Simulation summary

1. PbSrFeBiO6 [F-43m]: r2SCAN (remark: not the ground state; doubtful) near-Fermi-level density of states (DOS, window half-width ≈ 0.2 eV) 0.075 states/eV per atom, spin polarization near E_F 30.28 %
2. V₆BiN₂ (vanadium bismuth nitride) [P312]: r2SCAN near-Fermi-level density of states (DOS, window half-width ≈ 0.2 eV) 0.824 states/eV per atom